Calculated properties

Formula & Symmetry & Method & Remark & Polycrystalline shear wave velocity [km s⁻¹] & θ$_D$^el [K] \\
\hline
LuSc$_3$C$_2$F$_4$ & #8 & PET-MAD-S 1.6+D3(BJ) (machine-learned potential) & doubtful: it relaxed to a cell whose proportions differ from the given one's by over 8% & 3.236 & 460.3 \\